tmeda adsorbed on Co/Si-terminated CoSi2(110), tmeda: tetramethylethylenediamine / rev-vdW-DF2 (remark: this method missed its lab check on binding energies) / free energy of adsorption with harmonic vibrational contributions at 200 °C and 10 Pa: 0.08 eV / free energy of adsorption with harmonic vibrational contributions at 300 °C and 10 Pa: 0.39 eV / free energy of adsorption with harmonic vibrational contributions at 400 °C and 10 Pa: 0.69 eV
AlOs (space group Pm-3m, No. 221), Sb_{Al} defect / PBEsol on r²SCAN geometries (remark: not checked against measurements) / heat of solution of antimony (references: bulk Sb and bulk Al): 1.67 eV
ZnSe (space group F-43m, No. 216), substitutional In on the Zn site at the Zn-core 30° Shockley partial, Burgers vector 1/6⟨112⟩, line along ⟨110⟩, glide plane (111), core structure: glide set, unreconstructed, one defect per 16.0 Å of line / HSE06 on r²SCAN geometries (remark: not checked against measurements; includes the potential of a charged line, which depends on the cell) / core-site defect level (+1/-1) above bulk Ev: 1.20 eV
La- and Nb-codoped o-HfO2 (Pca2₁), La at 6.25% and Nb at 6.25% of the cation sublattice, film constrained in plane to the (001) net of the polar phase, biaxially strained by +2%, own lowest-energy orientation, alloy modeled by one Hf28La2Nb2O64 SQS / r2SCAN (remark: not checked against measurements) / relative energy (polar Pca2_1 film = 0): -11.4 meV per formula unit
W (space group Im-3m, No. 229), complex formed by two interstitial oxygen atoms, 108-site cell, d(O–O) = 2.26 Å, 1 host neighbor in common, CN(O–W) = 4 for each / PBEsol on rescaled r²SCAN geometries (remark: not checked against measurements; the interaction reaches far, so further shells and periodic images may matter) / binding energy (positive for attraction): 1.252 eV
decomposition of surface-bound HCOOH to surface-bound HCOO and H on Ir(111) with 2.9 coadsorbed PF3 per nm², A = 1.03 nm² / optB88-vdW//rev-vdW-DF2 (remark: the same calculation in rev-vdW-DF2 missed its lab check on clean surfaces' barriers; any barrier to entering the layer is left out) / transition-state energy referenced to the vapour-phase reactant: -0.42 eV
monoclinic HfO2(-111) hydroxylated to 2.3 bridged and 2.3 terminal OH groups/nm², C atom (bonded to O and 3 C; one of 4 alike) of intact adsorbed Hf(OtBu)4, θ = 0.57 nm⁻² / r²SCAN ΔSCF on r²SCAN+rVV10 geometries (remark: its lab check passed, but had no case like this) / EB(C 1s) (adsorbate-free surface E_vac = 0, calibrated to one experimental line): 291.42 eV
hydroxylated α-Al2O3 (0001) facet with bridge-bonded OH at a surface concentration of 15.3/nm², Cl atom (in Cl4Si2; bonded to Si; accepting an H bond from O; one of 3 alike) of the adsorbed product of the step O-H* + O-Si(SiCl3)Cl2* → (O)2Si(SiCl3)Cl* + HCl (earlier: Si2Cl6 binds at O-H and loses Cl as HCl; SiCl3 = trichlorosilyl), θ = 0.73 nm⁻² / r²SCAN ΔSCF on r²SCAN+rVV10 geometries (remark: not checked against measurements; the product may have lower forms) / Cl 2p3/2 binding energy minus that of Cl bonded to Si in gaseous Si2Cl6: -2.07 eV / initial-state contribution to the chlorine 2p3/2 chemical shift from chlorine bonded to silicon in Si2Cl6 vapour: -1.22 eV / screening contribution to the Cl 2p3/2 binding energy shift with respect to Cl bound to Si in gaseous Si2Cl6: -0.85 eV
α-cristobalite SiO2(101) with 4.9 single silanols per nm², loss peak (mostly the O-H stretch of hydrogen-bonded OH bonded to Si; the lower in wavenumber of 2 such) in the infrared difference spectrum (after less before, reacting groups only, field normal to the surface, 20 cm-1 line width) of the step B-O-H* + HfCl4 → B-O-HfCl3* + HCl (earlier: BCl3 binds at O-H and loses Cl as HCl, then H2O replaces the grafted group's Cl with OH, releasing HCl (twice)), 1.6 nm² cell / r²SCAN+rVV10 (remark: such values missed their lab check in r2SCAN+rVV10; the product may have lower forms) / harmonic frequency: 3561 cm^-1
amorphous In-Ga oxide (In:Ga = 1:2), Ga atom (with a share of the trapped electrons; neighbours O at 1.86, 1.88 and 1.90 Å; nearest metal In at 2.50 Å; 2.56 Å from the defect) at interstitial H (charge -1; as a hydroxyl; nearest metals Ga at 2.3 Å, Ga at 2.4 Å, Ga at 2.6 Å, Ga at 3.0 Å and In at 3.3 Å) / LAK on r²SCAN geometries (remark: such values missed their lab check; a learned potential made the glass; metals trap two of the electrons, and in HSE06 such forms are almost never as stable as charge +1) / NQCC C_Q for Ga-71: 14.3 MHz / quadrupole asymmetry parameter η: 0.87
clean (001) face of TiSi2 in the C54 structure, Cl atom (in Cl2Sn; bonded to Sn, and to Ti of the surface; one of 2 alike) of reacted SnCl4 (split into Cl2Sn (on Si and Ti) and 2 × Cl (on Ti)), θ = 0.64 nm⁻² / r²SCAN ΔSCF on r²SCAN+rVV10 geometries (remark: not checked against measurements; the thin slab distorts; the surface is metastable, as it has a lower form; other products may be lower) / Cl 2p3/2 BE shift (after adding the work function of the surface without adsorbates, reference: Cl attached to Sn in SnCl4 vapor): -4.08 eV / Cl 2p3/2 BE shift, initial-state part (adsorbate-free surface WF added, reference: Cl bonded to Sn in gas-phase SnCl4): -1.47 eV / Cl 2p3/2 BE shift due to final-state effects, referenced to Cl bound to Sn in SnCl4 vapor (WF of the adsorbate-free surface added to the BE): -2.61 eV
clean (111) surface of bixbyite In2O3, ligand transfer O* + PCl3 → O-PCl2* + Cl*, which hands Cl to a top In atom (originally bonded to 5 O), cell area 1.78 nm² / r²SCAN+rVV10 (remark: the ligand ends on another atom; the product has a lower form) / r(Cl-In) in the product, atoms meant to bond: 4.21 Å / equilibrium length of the newly formed P-O bond in the optimized product structure: 1.58 Å
water-induced Ge–O bond scission in aqueous Ge(SiH3)3-OH (a molecular model of SiGe), 3 additional explicit water molecules, pure water, associative pathway, not the lowest one found / ωB97M-V/C-PCM//B3LYP-D4 (remark: this method missed its lab check) / Gibbs energy of activation at 25 °C taken as the largest increase from the reactants or any preceding minimum: 110.8 kJ mol⁻¹
VSi2 (space group P6222), free-standing 0.74 nm thick (10-11) film, 16 atomic layers, both faces Si-terminated and cut 0.60 Å above the next Si layer / r2SCAN (remark: magnetic here, unlike the bulk, perhaps spuriously) / separation of atomic planes 1 and 2 from the top after relaxation: 0.041 Å / separation of atomic planes 2 and 3 from the top after relaxation: 0.605 Å / separation of atomic planes 3 and 4 from the top after relaxation: 0.468 Å
N on O's site near the interface of amorphous Al2O3 on ZnO(11-20), at a depth of 2.3 Å in the ZnO from interface 1 / TASK (remark: one site in one model; the same calculation in HSE06 missed its lab check) / +2/0 CTL relative to the ZnO VBM: 0.29 eV / 0/-1 CTL relative to the ZnO VBM: 0.84 eV
the reaction N2O* → N2* + O* on Rh(111) precovered with 3.0 CH2CHCH2 per nm², 1.01 nm² cell / rev-vdW-DF2 (remark: this method missed its lab check on clean surfaces' barriers; no saddle was found on the path; the top lies below the separated reactants or products) / E_max(proposed path) − E(adsorbed reactant): -0.01 eV / energy of the highest point on the proposed reaction path with respect to the isolated adsorbed products: 2.34 eV / maximum energy along the proposed reaction path, relative to the gas-phase reactant: -0.75 eV / change in peak energy of the proposed reaction pathway from the clean surface, both referenced to the gas phase: -0.35 eV